compound & space group & method & result \\
\hline
KNaCdSnS4 & No. 82 & DFT-HSE06 & lattice constant a 6.961 angstrom; unit cell dimension c 9.032 angstrom; density 3.199 g/cc; average nearest-neighbor distance ⟨dNN⟩ 2.563 angstrom; minimum first-shell distance around Na 2.801 angstrom; distance from Na to its farthest first-shell neighbor 2.801 angstrom \\
FeNi6Cu & P4/mmm & DFT-PBEsol & magnetic moment per atom 0.74 μ_B/atom \\